Computed values

| Formula | Space group | Case | Functional | Remark | Result |
|---|---|---|---|---|---|
| rhombohedral Mn<sub>2</sub>ZnC (11-20) | R3m, No. 160 | t<sub>film</sub> = 4.2 Å | PBEsol+DMFT | - | largest persistent d-electron local moment in the paramagnet 2.890 Bohr magnetons; instantaneous d-shell moment (maximum over sites) 3.183 Bohr magnetons |
| rhombohedral NaLaSe<sub>2</sub> (11-20) | R-3m, No. 166 | t<sub>film</sub> = 13.0 Å | WC | doubtful: it includes the strain energy of another functional's geometry | γ<sub>surf</sub> 0.70 J/m2 |
| monoclinic BaPb<sub>7</sub>Si<sub>4</sub>O<sub>16</sub> | Pm, No. 6 | - | WC | doubtful: it includes the strain energy of another functional's geometry | E<sub>f</sub> -2.03 eV atom⁻¹ |
| tetragonal RuCo<sub>4</sub>Al<sub>5</sub> | P4/mmm, No. 123 | - | PET-OMat-S (machine-learned potential) | - | compression modulus 178 GPa |
| monoclinic CsRbSn<sub>2</sub>Bi<sub>2</sub> | Cm, No. 8 | - | vdW-DF | doubtful: it includes the strain energy of another functional's geometry | E<sub>f</sub> -0.39 eV atom⁻¹ |
| rhombohedral Hf<sub>8</sub>AlGa<sub>3</sub>N<sub>4</sub> | R-3m, No. 166 | - | r2SCAN meta-GGA | - | ρ 11.62 g/cc; nearest-neighbor distance averaged over all atoms 2.395 Å; lattice parameter a 6.370 Å; lattice constant c 20.99 Å; mean Ga–neighbor distance (12 nearest neighbors) 3.038 Å; mean Al–neighbor distance (12 nearest neighbors) 3.041 Å |
| orthorhombic ScHI<sub>2</sub> | Cmcm, No. 63 | - | PET-MAD-S 1.6+D3(BJ) (machine-learned potential) | - | atomic volume 23.5 A^3/atom |
| tetragonal V<sub>6</sub>Zn<sub>2</sub>N | P4/mmm, No. 123 | - | r2SCAN meta-GGA | - | mean density of states in a window of roughly ±0.4 eV centred on E<sub>F</sub> 0.826 states/eV per atom |
| Mg2CdZn3S6 | Cm | neutral Cd-on-Mg antisite (site 2 of 2), 24-atom cell, from the pure elements | AM05 | - | formation energy E<sub>f</sub> 1.53 eV |
| AgBiTe2 | R-3m | Sb substituting for Te, 1 in 14 | HSE06 hybrid DFT | - | mean density of states in a window of roughly ±0.4 eV centred on E<sub>F</sub> 0.236 states/eV per atom |
| trigonal ScHf<sub>3</sub>C<sub>2</sub>S<sub>2</sub> (11-20) | P3m1, No. 156 | t<sub>film</sub> = 5.0 Å | HSE06 hybrid DFT | - | mean density of states in a window of roughly ±0.2 eV centred on E<sub>F</sub> 0.498 states/eV per atom |
| orthorhombic TiWCoPt | Pmmm, No. 47 | neutral vacancy on the titanium sublattice, cell size N<sub>atoms</sub> = 32 | r2SCAN meta-GGA | - | average nearest-neighbor outward relaxation at the defect site -0.084 Å; largest displacement of a host atom 0.200 Å |
| monoclinic H<sub>4</sub>MnO<sub>2</sub>Cl<sub>2</sub> | C2/m, No. 12 | selenium atom occupying a chlorine lattice site, 1/8 substitution | r2SCAN meta-GGA | not the ground state | energy of substitution 2.49 eV |
| tetragonal Np (100) | P4/nmm, No. 129 | t<sub>film</sub> = 11.4 Å | WC | doubtful: it includes the strain energy of another functional's geometry | γ<sub>surf</sub> 2.17 J/m2 |
| CsBiSTe | R3m | neutral S vacancy, 28-atom cell | r2SCAN meta-GGA | - | average nearest-neighbor outward relaxation at the defect site -0.059 Å; largest displacement of a host atom 0.090 Å |
| Cd2SiGePAs3 | P1 | - | r2SCAN meta-GGA | - | mean Ge–neighbor distance (4 nearest neighbors) 2.419 Å |